{"compound": "Al2 Ba3 Mo1 O9", "space_group": "P-3m1", "method": "DFT-PBEsol", "lowest optical phonon at the zone centre (negative if imaginary) [cm⁻¹]": 109.3}
{"compound": "Sr3Ga2SnGe", "space_group": "Imm2", "method": "DFT (r2SCAN)", "lowest optical phonon at the zone centre (negative if imaginary) [cm⁻¹]": 54.32}